Simulation summary

Ba2 Ca1 O6 Tc1 [I4/m] by DFT-PBEsol -> unit cell dimension a 5.851 Å, unit cell dimension c 8.319 Å, ρ_calc 5.931 g cm⁻³, mean nearest-neighbor separation 2.120 Å, mean nearest-neighbour (NN) distance of barium for a coordination number of 12 2.938 Å
As1 Pd5 Pt1 [P4/mmm], Al atom occupying an As lattice site, 1 out of 4 by SOGGA -> D(E) averaged from about 0.4 eV below to about 0.4 eV above EF 0.921 states/eV per atom
Ge1 I2 [P63mc], freestanding sheet, 1L nanosheet by rev-vdW-DF2 -> conduction-band effective mass 0.25 m_0
C2 Hf2 Ti1 [C2/m] by PET-OMat-S (machine-learned potential) -> lowest zone-center optical phonon frequency (negative if imaginary) 125.4 cm-1
Pb2Sn4Se5Te [P3m1], Sb substituting for Sn (site 2 of 4), 1 in 12 by DFT-HSE06 (remark: doubtful: it includes the strain energy of another functional's geometry) -> energy of substitution 1.2 eV
Ba3 O9 Ti2 Zr1 [Amm2], H atom occupying an O lattice site (next to 1 Ti), 1 out of 18 by PBEsol+DMFT -> largest long-lived d-shell local moment in the paramagnetic state 0.054 μB, maximum equal-time d-shell moment 1.133 μB
Al3 Ba1 Mg9 [P-1], neutral Al-site vacancy (next to 10 Mg), pure-element reservoirs, 26-atom supercell by DFT-HSE06 (remark: doubtful: it includes the strain energy of another functional's geometry) -> energy of formation 0.7 eV
Be1 Cd4 Mg1 Te8 Zn2 [Cm] by MACE-MPA-0 (machine-learned potential) -> polycrystalline transverse sound velocity 1.692 km/s, ΘD (elastic) 176.4 K
L12 CoPt3, Sn atom occupying a Co lattice site, 1 out of 8 by r²SCAN+rVV10 -> energy of substitution -0.6 eV
Fe7PdB4 [Immm], close pair by DFT-HSE06 -> D(E) averaged from about 0.4 eV below to about 0.4 eV above EF 0.307 states/eV per atom, spin polarization ratio near the Fermi energy -25.18 %, total spin moment ms of the cell 36.73 μB, largest single-site spin moment (m_max) 3.029 μB
Ba2 Ga1 Ge1 Pt6 [R-3m], Rb atom occupying a Ba lattice site, 1 out of 6 by DFT-r2SCAN -> D(E) averaged from about 0.4 eV below to about 0.4 eV above EF 0.346 states/eV per atom
Al4 Cr3 Mn4 Mo4 W1 [P-43m] by DFT-PBEsol -> magnetization M 0.5 μ_B/atom